Computed values

r2SCAN+rVV10 run on DyNaSe2 (space group No. 166), at 600 K finished: median speed (heat carriers along the best direction) = 1.4 km/s, median lifetime (heat carriers along the best direction) = 5.3 ps
r2SCAN run on Tb3CuSiS7 (space group P63), at 600 K finished: lattice thermal conductivity (a) = 1.1 W/(m K), lattice thermal conductivity (b) = 1.1 W/(m K), lattice thermal conductivity (c) = 1.4 W/(m K)
r2SCAN run on AlInZn3O6 (space group No. 160) finished: mean phonon frequency (Zn) = 189 cm-1, mean phonon frequency (In) = 179 cm-1, mean phonon frequency (Al) = 422 cm-1, mean phonon frequency (O) = 463 cm-1
r2SCAN + spin-orbit coupling run on TiSe5 (space group No. 63) (remark: The undoped crystal's own electrons and holes change the coefficient by 10 μV/K or more up to 10¹⁹ per cm³ at 300 K, up to 10¹⁹ at 600 K and up to 10²⁰ at 900 K, and the second set's often at heavier doping and lower temperature too. Those values, of which some even have their sign reversed, hang on the gap, and on giving electrons and holes the same relaxation time. r2SCAN usually makes a gap too narrow. HSE06 gives these bands a gap of 0.13 eV) finished: undoped conductivity over relaxation time (c, 300 K) = 1.1 ×10¹⁸ per Ω m s, undoped conductivity over relaxation time (c, 600 K) = 6.8 ×10¹⁸ per Ω m s, undoped conductivity over relaxation time (c, 900 K) = 15 ×10¹⁸ per Ω m s